We ran r²SCAN+rVV10 on the etch step (*Si)2(*SiH)SiH + H(g) → (*Si)2SiH2 + *SiH (H• breaking the Si-Si dimer bond; doped with P; P in place of a subsurface Si, two bonds from the site) on Si(100)-2×1 with the dangling bond of every dimer atom saturated by one H (cell area 1.18 nm²) (remark: for very heavy doping, and the dopant's effect is uncertain by about 0.1 eV) and found that its length of the new Si-H bond in the product is 1.51 Å.